DFT results

Formula; Symmetry; Case; Functional; Remark; Result
Ge2TeSe; -; sheet, -1% uniaxial strain along a shortest lattice vector; GGA-PBE; -; computed E_gap 0.84 eV
Ni5Mg4Ga; P4/m; -; DFT-LDA; doubtful: it includes the strain energy of another functional's geometry; E_f -0.19 eV atom⁻¹
FeCo2Cu; P4/mmm; -; DFT-LDA; -; "density of states within about 0.2 eV of the Fermi energy 0.864 states/eV per atom; average vF 2.923 10⁵ m/s; spin polarisation in the vicinity of the Fermi level -30.73 %; highest spin moment of any atom 2.456 Bohr magnetons"
Pb3HfNb2O9; Cmmm; +1% biaxial strain in the (100) plane; TPSS; -; density of states within about 0.4 eV of the Fermi energy 0.301 states/eV per atom
LiCu2; P6/mmm; -; r²SCAN; -; "density of states within about 0.2 eV of the Fermi energy 0.266 states/eV per atom; average vF 10.39 10⁵ m/s"
In2PAs; P-4m2; +4.5% shear strain between [110] and [001]; GGA-PBEsol; -; computed E_gap 0.00 eV
CuPt-ordered Ga2AsSb; -; -; GGA-PBEsol; without LO-TO splitting; highest-frequency Γ mode without LO–TO splitting 250 1/cm
Li4CoCuIn2; R3m; +0.75% biaxial strain in the (11-20) plane; GGA-PBEsol; -; "density of states within about 0.2 eV of the Fermi energy 0.530 states/eV per atom; spin polarisation in the vicinity of the Fermi level -15.97 %; highest spin moment of any atom 0.305 Bohr magnetons; strain energy 0.616 meV per atom; average in-plane stress (tensile positive) 0.903 GPa"
WTi3Si4; Pmm2; -4.5% uniaxial strain along [001]; GGA-PBE; -; "a-axis lattice constant 3.110 Å; lattice constant b 8.123 Å; c-axis length 4.660 Å; calculated density 6.203 g/cc; average distance from each atom to its closest neighbor 2.624 Å; shortest Ti nearest-neighbour distance 2.625 Å"
Li2PNbS6; R3; +2% uniaxial strain along [1-100]; PBE0@PBE; -; computed E_gap 2.14 eV
MoReS3Se; -; 2D form; GGA-PBE; doubtful; E_vac − EF 4.58 eV
TiSiO4; Cmmm; -; GW (G0W0@PBE); -; computed E_gap 2.93 eV